Calculated properties

Compound, System, Functional, Remark, E − E_RS [meV per formula unit]
wurtzite MgO with 8 Zn for Mg in 16 formula units, "one quasi-random cell, stress-free", HSE06 on r2SCAN+rVV10 geometries, not checked against measurements; the wurtzite cell's phonons weren't tested, -41.0